Simulation summary

| Compound | Symmetry | Case | Theory | Remark | Result |
|---|---|---|---|---|---|
| PtPdTe3Se | P3m1 | - | PBEsol+DMFT | - | largest long-lived d-shell local moment in the paramagnetic state 0.048 Bohr magnetons; maximum instantaneous local moment of a d shell 0.865 Bohr magnetons; quasiparticle mass enhancement 1/Z 1.021 |
| C6H8Cl6Cu2N4 | P-1, No. 2 | biaxial ε∥ = -1.6%, (001) plane | r2SCAN+D3(BJ) | not the ground state | net magnetic moment μ 0.08 Bohr magnetons per atom |
| Hg3ZnBeTe5 | Pm, No. 6 | biaxial ε∥ = -1%, (001) plane | HSE | - | computed smallest valence-to-conduction band gap at the same k-point 0.781 eV; ΔE vs. the undeformed cell 1.176 meV atom⁻¹; mean in-plane stress (negative in compression) -0.852 GPa |
| V3Co | Pm-3n | -2% biaxial strain in the (110) plane | HISS | - | cell volume per atom 11.6 Å³ per atom |